{"compound": "amorphous Ga-Zn-O with Ga:Zn = 5:1", "system": "Ga atom (bonded to 4 O; 2.78 Å from the defect) at an O vacancy (charge +2; the missing O was bonded to 3 Ga; nearest metals Ga at 1.9 Å, Ga at 2.8 Å, Ga at 2.9 Å, Ga at 3.1 Å and Ga at 3.6 Å)", "method": "r2SCAN meta-GGA", "remark": "not checked against measurements; a learned potential made the glass; includes a lasting rearrangement of the glass; without the cell's charged background, about 0.2 eV higher per unit of positive charge; with the core hole its sign may differ", "initial-state Ga 1s binding energy relative to the average for gallium in the defect-free film [eV]": 0.54, "initial-state Ga 1s core-level shift (CLS) from the same atom's binding energy in the pristine structure [eV]": 0.49}
{"compound": "amorphous In-Ga-O with In:Ga = 1:5", "system": "Ga atom (neighbours O at 1.83, 1.83 and 1.88 Å; H at 1.52 Å; nearest metal Ga at 2.78 Å; 1.52 Å from the defect) at interstitial H (charge -1; as H on metal; nearest metals Ga at 1.5 Å, In at 2.3 Å, Ga at 2.3 Å, Ga at 3.5 Å and Ga at 3.5 Å)", "method": "r2SCAN meta-GGA", "remark": "not checked against measurements; a learned potential made the glass; usually not the lowest form at this charge; includes a lasting rearrangement of the glass; without the cell's charged background, about 0.2 eV higher per unit of positive charge; with the core hole its sign may differ", "initial-state Ga 1s binding energy relative to the average for gallium in the defect-free film [eV]": 0.20, "initial-state Ga 1s core-level shift (CLS) from the same atom's binding energy in the pristine structure [eV]": 0.12}
{"compound": "amorphous Ga-Zn-O with Ga:Zn = 1:2", "system": "Ga atom (bonded to 5 O; 2.73 Å from the defect) at interstitial H (charge +1; as a hydroxyl; nearest metals Ga at 2.4 Å, Zn at 2.5 Å, Zn at 2.5 Å, Zn at 2.7 Å and Zn at 2.7 Å)", "method": "r2SCAN meta-GGA", "remark": "not checked against measurements; a learned potential made the glass; includes a lasting rearrangement of the glass; without the cell's charged background, about 0.2 eV higher per unit of positive charge; with the core hole its sign may differ", "initial-state Ga 1s binding energy relative to the average for gallium in the defect-free film [eV]": -0.07, "initial-state Ga 1s core-level shift (CLS) from the same atom's binding energy in the pristine structure [eV]": 0.02}
{"compound": "amorphous indium gallium zinc oxide with an atomic ratio of In:Ga:Zn = 1:3:2", "system": "Ga atom (neighbours O at 1.82, 1.84, 1.84 and 1.86 Å; nearest metal Ga at 2.94 Å), undefected host, quenched structure no. 8", "method": "r2SCAN meta-GGA", "remark": "not checked against measurements; a learned potential made the glass", "initial-state Ga 1s binding energy relative to the average for gallium in the defect-free film [eV]": -0.29}
{"compound": "amorphous Ga-Zn-O with Ga:Zn = 2:1", "system": "Ga atom (bonded to 4 O; 3.79 Å from the defect) at an O vacancy holding one H (charge +1; as H on metal; the missing O was bonded to 3 Ga; nearest metals Ga at 1.6 Å, Ga at 2.7 Å, Ga at 3.2 Å, Ga at 3.4 Å and Zn at 3.4 Å)", "method": "r2SCAN meta-GGA", "remark": "not checked against measurements; a learned potential made the glass; without the cell's charged background, about 0.2 eV higher per unit of positive charge; with the core hole its sign may differ", "initial-state Ga 1s binding energy relative to the average for gallium in the defect-free film [eV]": 0.01, "initial-state Ga 1s core-level shift (CLS) from the same atom's binding energy in the pristine structure [eV]": 0.10}
{"compound": "amorphous Ga-Zn oxide (Ga:Zn = 1:1)", "system": "Ga atom (bonded to 4 O; 2.98 Å from the defect) at an O vacancy holding two H (charge +2; as one H on metal and a hydroxyl; the missing O was bonded to 2 Ga and 1 Zn; nearest metals Ga at 1.9 Å, Ga at 1.9 Å, Ga at 3.5 Å, Zn at 3.8 Å and Ga at 3.8 Å)", "method": "r2SCAN meta-GGA", "remark": "not checked against measurements; a learned potential made the glass; includes a lasting rearrangement of the glass; without the cell's charged background, about 0.2 eV higher per unit of positive charge; with the core hole its sign may differ", "initial-state Ga 1s binding energy relative to the average for gallium in the defect-free film [eV]": 0.09, "initial-state Ga 1s core-level shift (CLS) from the same atom's binding energy in the pristine structure [eV]": 0.31}
{"compound": "amorphous In-Ga oxide (In:Ga = 1:2)", "system": "Ga atom (bonded to 5 O; 2.08 Å from the defect) at an O vacancy (charge 0; the missing O was bonded to 2 In and 2 Ga; nearest metals In at 1.8 Å, Ga at 2.1 Å, Ga at 2.1 Å, In at 2.6 Å and Ga at 3.3 Å)", "method": "r2SCAN meta-GGA", "remark": "not checked against measurements; a learned potential made the glass; with the core hole its sign may differ", "initial-state Ga 1s binding energy relative to the average for gallium in the defect-free film [eV]": 0.47, "initial-state Ga 1s core-level shift (CLS) from the same atom's binding energy in the pristine structure [eV]": 0.45}
{"compound": "amorphous In-Ga-O with In:Ga = 1:1", "system": "Ga atom (bonded to 4 O; 3.91 Å from the defect) at an O vacancy holding one H (charge -1; as H on metal; the missing O was bonded to 1 In and 2 Ga; nearest metals Ga at 1.6 Å, Ga at 1.6 Å, In at 2.3 Å, In at 3.4 Å and Ga at 3.6 Å)", "method": "r2SCAN meta-GGA", "remark": "not checked against measurements; a learned potential made the glass; metals trap two of the electrons, and in HSE06 such forms are almost never as stable as charge +1; without the cell's charged background, about 0.2 eV higher per unit of positive charge; with the core hole its sign may differ", "initial-state Ga 1s binding energy relative to the average for gallium in the defect-free film [eV]": 0.04, "initial-state Ga 1s core-level shift (CLS) from the same atom's binding energy in the pristine structure [eV]": 0.01}